Calculated properties

PBE+D3(BJ) run on O1-NiO2 in P-3m1, two-dimensional structure, 2 layers finished: conduction band minimum below the vacuum level = 7.01 eV
DFT-LDA run on rosiaite-type SrSb2O6, (10-11) facet, 14.0 Å film finished: conduction band minimum below the vacuum level = 5.11 eV
HSE06@PBE run on CuPt-ordered InP0.5As0.5 in R3m, (11-20) facet, 4.2 Å film finished: conduction band minimum below the vacuum level = 3.34 eV
PBEsol+D3(BJ) run on InB2P3 in Imm2, (100) facet, 6.8 Å film finished: conduction band minimum below the vacuum level = 4.68 eV